Simulation summary

With PET-MAD, we obtain for the (0 0 1) facet of orthorhombic RuRhP (Pnma, #62) a transition-state energy for splitting H2O by a learned potential, which relaxed the structures of -0.18 eV, an adsorption energy of whole H2O by a learned potential, which relaxed the structures of -0.71 eV and an energy of H2O's fragments side by side by a learned potential, which relaxed the structures of -1.03 eV.